cubic PtV [Pm-3m, No. 221]; RPA@PBEsol (remark: doubtful: it includes the strain energy of another functional's geometry); energy relative to the Pmma structure: 341.4 meV/atom